Relaxed structures from a DFT study of CF2 adsorbed on fluorinated anatase TiO2(001), with 4.7 terminal F per nm²

They can include metastable forms and reference structures, such as a clean host or a free molecule. Learned potentials proposed many of the starting structures, and made any amorphous part.

A slab (CF14O66Ti36), relaxed in r2SCAN+rVV10 with the first 57 atoms held:
117
Lattice="11.3252 0 0 0 11.3252 0 0 0 27" pbc="T T F"
F 3.768 4.335 5.008
F 7.544 4.325 5
F 11.319 4.337 5.009
F 3.769 6.906 5.009
F 7.546 6.896 5.016
F 11.319 6.907 5.008
O 3.77 1.609 5.82
O 7.545 1.607 5.821
O 11.318 1.609 5.819
O 3.769 9.633 5.819
O 7.543 9.63 5.817
O 11.322 9.633 5.818
Ti 3.769 3.296 6.407
Ti 7.545 3.295 6.405
Ti 11.319 3.296 6.407
Ti 3.769 7.946 6.407
Ti 7.545 7.944 6.408
Ti 11.32 7.946 6.406
Ti 3.769 11.283 6.59
Ti 7.544 11.28 6.59
Ti 11.319 11.283 6.589
O 1.882 3.5 6.858
O 5.658 3.503 6.857
O 9.432 3.503 6.857
O 1.882 7.74 6.858
O 5.657 7.74 6.858
O 9.433 7.743 6.859
O 1.882 11.284 6.949
O 5.657 11.283 6.949
O 9.432 11.28 6.949
O 3.77 3.715 8.383
O 7.545 3.715 8.383
O 11.32 3.714 8.383
O 3.77 7.529 8.384
O 7.545 7.529 8.384
O 11.32 7.528 8.384
O 3.769 11.283 8.504
O 7.545 11.282 8.504
O 11.319 11.285 8.504
Ti 1.884 3.74 8.813
Ti 5.659 3.74 8.813
Ti 9.433 3.74 8.813
Ti 1.882 7.504 8.814
Ti 5.657 7.505 8.814
Ti 9.433 7.505 8.814
Ti 1.882 11.285 8.899
Ti 5.657 11.286 8.899
Ti 9.432 11.286 8.899
O 1.883 5.622 9.229
O 5.657 5.622 9.229
O 9.433 5.622 9.229
O 1.882 1.847 9.27
O 5.657 1.847 9.27
O 9.431 1.847 9.27
O 1.881 9.396 9.271
O 5.657 9.396 9.271
O 9.433 9.396 9.272
O 1.896 3.749 10.824
O 5.644 3.749 10.824
O 9.432 3.74 10.804
O 1.856 7.509 10.833
O 5.684 7.509 10.833
O 9.432 7.496 10.847
O 5.689 11.281 10.85
O 1.85 11.281 10.85
O 9.432 11.291 10.859
Ti 1.931 1.876 11.212
Ti 5.608 1.876 11.213
Ti 9.432 1.865 11.212
Ti 1.801 9.38 11.245
Ti 5.738 9.38 11.245
Ti 1.904 5.632 11.273
Ti 5.636 5.632 11.272
Ti 9.432 5.611 11.274
Ti 9.432 9.364 11.26
O 3.769 1.838 11.562
O 0.003 1.89 11.607
O 7.536 1.89 11.607
O 3.77 9.472 11.621
O 7.541 5.585 11.702
O 11.324 5.586 11.702
O 3.77 5.662 11.662
O 7.568 9.447 11.678
O 11.296 9.446 11.679
O 1.905 1.687 13.174
O 5.635 1.687 13.174
O 9.432 1.823 13.167
O 9.432 5.37 13.221
O 1.896 5.547 13.248
O 5.644 5.548 13.248
O 1.849 9.39 13.219
O 5.691 9.389 13.219
O 9.432 9.447 13.252
Ti 0.01 1.808 13.491
Ti 7.53 1.808 13.491
Ti 3.77 9.452 13.458
Ti 3.77 1.488 13.593
Ti 0.003 5.19 13.665
Ti 7.537 5.19 13.666
Ti 7.564 9.743 13.708
Ti 11.301 9.743 13.708
Ti 3.77 5.524 13.754
F 3.769 7.598 13.894
O 3.771 3.628 13.975
O 7.569 0.109 14.217
O 11.295 0.109 14.217
O 0.059 3.489 14.203
O 7.48 3.489 14.203
O 3.77 11.091 14.196
C 3.768 2.876 15.13
F 7.597 6.216 15.076
F 11.267 6.217 15.075
F 0.007 8.806 15.181
F 7.532 8.806 15.181
F 3.771 5.711 15.498
F 2.679 3.124 15.889
F 4.856 3.123 15.891

A slab (CF14O66Ti36), relaxed in r2SCAN+rVV10 with the first 57 atoms held:
117
Lattice="11.3252 0 0 0 11.3252 0 0 0 27" pbc="T T F"
F 3.768 4.335 5.008
F 7.544 4.325 5
F 11.319 4.337 5.009
F 3.769 6.906 5.009
F 7.546 6.896 5.016
F 11.319 6.907 5.008
O 3.77 1.609 5.82
O 7.545 1.607 5.821
O 11.318 1.609 5.819
O 3.769 9.633 5.819
O 7.543 9.63 5.817
O 11.322 9.633 5.818
Ti 3.769 3.296 6.407
Ti 7.545 3.295 6.405
Ti 11.319 3.296 6.407
Ti 3.769 7.946 6.407
Ti 7.545 7.944 6.408
Ti 11.32 7.946 6.406
Ti 3.769 11.283 6.59
Ti 7.544 11.28 6.59
Ti 11.319 11.283 6.589
O 1.882 3.5 6.858
O 5.658 3.503 6.857
O 9.432 3.503 6.857
O 1.882 7.74 6.858
O 5.657 7.74 6.858
O 9.433 7.743 6.859
O 1.882 11.284 6.949
O 5.657 11.283 6.949
O 9.432 11.28 6.949
O 3.77 3.715 8.383
O 7.545 3.715 8.383
O 11.32 3.714 8.383
O 3.77 7.529 8.384
O 7.545 7.529 8.384
O 11.32 7.528 8.384
O 3.769 11.283 8.504
O 7.545 11.282 8.504
O 11.319 11.285 8.504
Ti 1.884 3.74 8.813
Ti 5.659 3.74 8.813
Ti 9.433 3.74 8.813
Ti 1.882 7.504 8.814
Ti 5.657 7.505 8.814
Ti 9.433 7.505 8.814
Ti 1.882 11.285 8.899
Ti 5.657 11.286 8.899
Ti 9.432 11.286 8.899
O 1.883 5.622 9.229
O 5.657 5.622 9.229
O 9.433 5.622 9.229
O 1.882 1.847 9.27
O 5.657 1.847 9.27
O 9.431 1.847 9.27
O 1.881 9.396 9.271
O 5.657 9.396 9.271
O 9.433 9.396 9.272
O 1.884 3.738 10.809
O 5.599 3.748 10.799
O 9.49 3.748 10.799
O 1.882 7.501 10.845
O 5.628 7.492 10.833
O 9.461 7.492 10.833
O 1.882 11.289 10.855
O 5.691 11.286 10.872
O 9.398 11.286 10.872
Ti 1.882 1.863 11.211
Ti 5.703 1.872 11.21
Ti 9.386 1.872 11.21
Ti 1.883 5.632 11.244
Ti 5.571 5.627 11.22
Ti 9.519 5.628 11.22
Ti 1.882 9.385 11.29
Ti 5.685 9.375 11.296
Ti 9.404 9.376 11.296
O 3.778 1.839 11.609
O 11.311 1.84 11.608
O 7.544 1.958 11.56
O 7.545 5.539 11.59
O 0.019 5.572 11.67
O 3.746 5.574 11.672
O 7.544 9.335 11.677
O 3.772 9.427 11.709
O 11.316 9.427 11.71
O 1.882 1.857 13.169
O 5.685 1.912 13.181
O 9.405 1.907 13.181
O 1.882 5.495 13.231
O 5.635 5.569 13.196
O 9.456 5.575 13.194
O 1.882 9.587 13.242
O 5.66 9.435 13.268
O 9.428 9.436 13.269
Ti 7.545 5.583 13.418
Ti 3.782 1.851 13.495
Ti 11.307 1.851 13.495
Ti 7.544 1.714 13.598
Ti 0.01 5.236 13.687
Ti 3.754 5.236 13.687
Ti 3.777 9.795 13.684
Ti 11.312 9.795 13.684
F 7.543 7.376 13.845
Ti 7.544 9.531 13.799
O 7.542 11.319 14.001
O 3.817 0.175 14.217
O 11.274 0.175 14.218
O 3.77 3.55 14.213
O 11.317 3.55 14.212
O 7.552 3.915 14.227
F 3.781 6.208 15.135
F 11.31 6.206 15.136
F 0.043 8.793 15.113
F 3.72 8.794 15.113
C 7.535 3.005 15.261
F 7.545 9.19 15.523
F 6.441 3.201 16.036
F 8.617 3.183 16.056

A slab (CF14O66Ti36), relaxed in r2SCAN+rVV10 with the first 57 atoms held:
117
Lattice="11.3252 0 0 0 11.3252 0 0 0 27" pbc="T T F"
F 3.768 4.335 5.008
F 7.544 4.325 5
F 11.319 4.337 5.009
F 3.769 6.906 5.009
F 7.546 6.896 5.016
F 11.319 6.907 5.008
O 3.77 1.609 5.82
O 7.545 1.607 5.821
O 11.318 1.609 5.819
O 3.769 9.633 5.819
O 7.543 9.63 5.817
O 11.322 9.633 5.818
Ti 3.769 3.296 6.407
Ti 7.545 3.295 6.405
Ti 11.319 3.296 6.407
Ti 3.769 7.946 6.407
Ti 7.545 7.944 6.408
Ti 11.32 7.946 6.406
Ti 3.769 11.283 6.59
Ti 7.544 11.28 6.59
Ti 11.319 11.283 6.589
O 1.882 3.5 6.858
O 5.658 3.503 6.857
O 9.432 3.503 6.857
O 1.882 7.74 6.858
O 5.657 7.74 6.858
O 9.433 7.743 6.859
O 1.882 11.284 6.949
O 5.657 11.283 6.949
O 9.432 11.28 6.949
O 3.77 3.715 8.383
O 7.545 3.715 8.383
O 11.32 3.714 8.383
O 3.77 7.529 8.384
O 7.545 7.529 8.384
O 11.32 7.528 8.384
O 3.769 11.283 8.504
O 7.545 11.282 8.504
O 11.319 11.285 8.504
Ti 1.884 3.74 8.813
Ti 5.659 3.74 8.813
Ti 9.433 3.74 8.813
Ti 1.882 7.504 8.814
Ti 5.657 7.505 8.814
Ti 9.433 7.505 8.814
Ti 1.882 11.285 8.899
Ti 5.657 11.286 8.899
Ti 9.432 11.286 8.899
O 1.883 5.622 9.229
O 5.657 5.622 9.229
O 9.433 5.622 9.229
O 1.882 1.847 9.27
O 5.657 1.847 9.27
O 9.431 1.847 9.27
O 1.881 9.396 9.271
O 5.657 9.396 9.271
O 9.433 9.396 9.272
O 1.899 3.739 10.804
O 5.652 3.733 10.786
O 9.423 3.743 10.808
O 1.869 7.501 10.843
O 5.664 7.494 10.843
O 9.426 7.495 10.855
O 1.812 11.295 10.852
O 5.721 11.293 10.863
O 9.427 11.297 10.859
Ti 1.893 1.869 11.195
Ti 5.645 1.861 11.192
Ti 9.43 1.865 11.205
Ti 5.635 5.607 11.233
Ti 1.915 5.628 11.263
Ti 9.439 5.627 11.275
Ti 1.892 9.381 11.275
Ti 5.63 9.365 11.275
Ti 9.421 9.376 11.289
O 3.773 1.751 11.568
O 7.535 1.881 11.617
O 11.321 1.882 11.609
O 3.782 5.6 11.612
O 3.767 9.492 11.599
O 0.004 5.581 11.705
O 7.531 5.59 11.719
O 7.545 9.407 11.716
O 11.302 9.401 11.72
O 9.429 1.877 13.172
O 1.924 1.955 13.159
O 5.61 2.035 13.171
O 5.6 5.293 13.215
O 1.931 5.44 13.239
O 9.438 5.407 13.231
O 1.878 9.582 13.235
F 3.572 7.573 13.308
O 5.643 9.428 13.252
O 9.419 9.646 13.253
Ti 3.784 1.65 13.5
Ti 0.003 1.886 13.505
Ti 7.536 1.889 13.509
Ti 0.019 5.221 13.664
Ti 7.551 5.2 13.659
Ti 3.831 5.728 13.712
Ti 3.761 9.518 13.725
Ti 7.527 9.819 13.684
Ti 11.319 9.844 13.675
O 3.835 0.019 14.038
O 0.04 0.224 14.234
O 7.436 0.208 14.196
O 0.024 3.543 14.279
O 7.565 3.535 14.307
F 0.018 6.294 15.041
F 7.472 6.344 14.97
O 3.628 2.812 15.105
C 3.357 4.016 15.057
F 11.307 8.849 15.107
F 7.588 8.892 15.159
F 4.332 6.337 15.295
F 3.722 9.064 15.413
F 2.653 4.424 16.1

A slab (CF14O66Ti36), relaxed in r2SCAN+rVV10 with the first 57 atoms held:
117
Lattice="11.3252 0 0 0 11.3252 0 0 0 27" pbc="T T F"
F 3.768 4.335 5.008
F 7.544 4.325 5
F 11.319 4.337 5.009
F 3.769 6.906 5.009
F 7.546 6.896 5.016
F 11.319 6.907 5.008
O 3.77 1.609 5.82
O 7.545 1.607 5.821
O 11.318 1.609 5.819
O 3.769 9.633 5.819
O 7.543 9.63 5.817
O 11.322 9.633 5.818
Ti 3.769 3.296 6.407
Ti 7.545 3.295 6.405
Ti 11.319 3.296 6.407
Ti 3.769 7.946 6.407
Ti 7.545 7.944 6.408
Ti 11.32 7.946 6.406
Ti 3.769 11.283 6.59
Ti 7.544 11.28 6.59
Ti 11.319 11.283 6.589
O 1.882 3.5 6.858
O 5.658 3.503 6.857
O 9.432 3.503 6.857
O 1.882 7.74 6.858
O 5.657 7.74 6.858
O 9.433 7.743 6.859
O 1.882 11.284 6.949
O 5.657 11.283 6.949
O 9.432 11.28 6.949
O 3.77 3.715 8.383
O 7.545 3.715 8.383
O 11.32 3.714 8.383
O 3.77 7.529 8.384
O 7.545 7.529 8.384
O 11.32 7.528 8.384
O 3.769 11.283 8.504
O 7.545 11.282 8.504
O 11.319 11.285 8.504
Ti 1.884 3.74 8.813
Ti 5.659 3.74 8.813
Ti 9.433 3.74 8.813
Ti 1.882 7.504 8.814
Ti 5.657 7.505 8.814
Ti 9.433 7.505 8.814
Ti 1.882 11.285 8.899
Ti 5.657 11.286 8.899
Ti 9.432 11.286 8.899
O 1.883 5.622 9.229
O 5.657 5.622 9.229
O 9.433 5.622 9.229
O 1.882 1.847 9.27
O 5.657 1.847 9.27
O 9.431 1.847 9.27
O 1.881 9.396 9.271
O 5.657 9.396 9.271
O 9.433 9.396 9.272
O 1.936 3.75 10.818
O 5.605 3.74 10.823
O 9.443 3.742 10.807
O 1.862 7.512 10.823
O 5.704 7.511 10.828
O 9.402 7.499 10.834
O 1.813 11.273 10.851
O 5.707 11.281 10.858
O 9.468 11.29 10.871
Ti 1.901 1.875 11.203
Ti 5.615 1.869 11.24
Ti 1.91 5.633 11.249
Ti 5.635 5.625 11.249
Ti 1.781 9.379 11.243
Ti 5.756 9.379 11.241
Ti 9.499 1.867 11.253
Ti 9.418 5.614 11.255
Ti 9.433 9.366 11.262
O 3.775 1.738 11.606
O 7.552 1.887 11.625
O 3.772 5.701 11.631
O 3.769 9.46 11.61
O 0.021 1.925 11.672
O 0 5.609 11.666
O 7.524 5.557 11.676
O 11.292 9.384 11.686
O 7.57 9.461 11.68
O 1.914 1.778 13.097
O 5.63 1.829 13.222
O 9.463 1.877 13.207
O 9.412 5.494 13.201
O 1.913 5.559 13.228
O 5.627 5.558 13.238
O 1.859 9.378 13.235
O 5.688 9.364 13.226
O 9.419 9.389 13.268
Ti 3.769 9.47 13.422
Ti 7.584 1.858 13.487
Ti 3.767 1.607 13.623
Ti 11.306 5.308 13.618
Ti 0.112 1.873 13.657
F 3.784 3.659 13.729
Ti 7.534 5.237 13.652
Ti 3.768 5.57 13.71
Ti 11.284 9.708 13.727
Ti 7.562 9.755 13.718
F 3.773 7.574 13.894
O 3.807 11.18 14.042
O 11.235 0.081 14.092
O 7.551 0.134 14.168
O 7.511 3.553 14.214
O 11.289 3.638 14.167
F 7.55 6.303 15.039
F 11.294 6.435 14.961
F 7.506 8.897 15.24
F 0.031 8.955 15.305
O 1.323 1.864 15.529
C 2.539 1.855 15.488
F 3.751 5.557 15.465
F 3.156 1.912 16.682

A slab (F12O66Ti36), relaxed in r2SCAN+rVV10 with the first 57 atoms held:
114
Lattice="11.3252 0 0 0 11.3252 0 0 0 27" pbc="T T F"
F 3.768 4.335 5.008
F 7.544 4.325 5
F 11.319 4.337 5.009
F 3.769 6.906 5.009
F 7.546 6.896 5.016
F 11.319 6.907 5.008
O 3.77 1.609 5.82
O 7.545 1.607 5.821
O 11.318 1.609 5.819
O 3.769 9.633 5.819
O 7.543 9.63 5.817
O 11.322 9.633 5.818
Ti 3.769 3.296 6.407
Ti 7.545 3.295 6.405
Ti 11.319 3.296 6.407
Ti 3.769 7.946 6.407
Ti 7.545 7.944 6.408
Ti 11.32 7.946 6.406
Ti 3.769 11.283 6.59
Ti 7.544 11.28 6.59
Ti 11.319 11.283 6.589
O 1.882 3.5 6.858
O 5.658 3.503 6.857
O 9.432 3.503 6.857
O 1.882 7.74 6.858
O 5.657 7.74 6.858
O 9.433 7.743 6.859
O 1.882 11.284 6.949
O 5.657 11.283 6.949
O 9.432 11.28 6.949
O 3.77 3.715 8.383
O 7.545 3.715 8.383
O 11.32 3.714 8.383
O 3.77 7.529 8.384
O 7.545 7.529 8.384
O 11.32 7.528 8.384
O 3.769 11.283 8.504
O 7.545 11.282 8.504
O 11.319 11.285 8.504
Ti 1.884 3.74 8.813
Ti 5.659 3.74 8.813
Ti 9.433 3.74 8.813
Ti 1.882 7.504 8.814
Ti 5.657 7.505 8.814
Ti 9.433 7.505 8.814
Ti 1.882 11.285 8.899
Ti 5.657 11.286 8.899
Ti 9.432 11.286 8.899
O 1.883 5.622 9.229
O 5.657 5.622 9.229
O 9.433 5.622 9.229
O 1.882 1.847 9.27
O 5.657 1.847 9.27
O 9.431 1.847 9.27
O 1.881 9.396 9.271
O 5.657 9.396 9.271
O 9.433 9.396 9.272
O 5.596 3.741 10.814
O 1.993 3.761 10.812
O 9.376 3.753 10.8
O 1.931 7.492 10.808
O 5.689 7.502 10.831
O 9.35 7.493 10.817
O 1.8 11.271 10.879
O 5.71 11.286 10.865
O 9.47 11.28 10.879
Ti 5.677 1.865 11.234
Ti 1.827 5.615 11.189
Ti 5.739 5.622 11.199
Ti 9.387 5.614 11.21
Ti 1.767 1.865 11.261
Ti 9.536 1.86 11.264
Ti 1.766 9.373 11.258
Ti 5.756 9.385 11.254
Ti 9.456 9.374 11.284
O 0.002 2.002 11.45
O 3.768 1.699 11.604
O 7.543 1.866 11.629
O 7.52 5.521 11.64
O 11.309 5.579 11.584
O 3.795 5.654 11.615
O 11.301 9.254 11.636
O 3.782 9.481 11.625
O 7.556 9.451 11.688
O 1.923 2.038 13.23
O 5.621 1.992 13.199
O 9.451 1.954 13.211
O 5.661 5.607 13.224
O 1.924 5.687 13.181
O 9.374 5.655 13.168
O 1.904 9.278 13.243
O 5.676 9.371 13.245
O 9.407 9.423 13.268
Ti 3.743 1.717 13.426
Ti 3.774 5.652 13.41
Ti 3.762 9.547 13.431
O 0.068 0.033 13.531
Ti 7.609 1.901 13.498
Ti 11.278 5.56 13.529
Ti 7.552 5.29 13.681
Ti 7.572 9.784 13.708
Ti 11.317 9.685 13.779
O 3.752 11.296 13.95
F 3.775 3.834 14.021
F 3.823 7.491 14.009
O 7.505 0.178 14.145
Ti 0.02 1.958 14.07
O 0.006 3.974 14.14
O 7.535 3.62 14.222
F 11.316 7.254 14.293
F 7.514 6.289 15.12
F 7.5 8.914 15.226
F 0.056 9.568 15.539
O 0.035 1.711 15.66
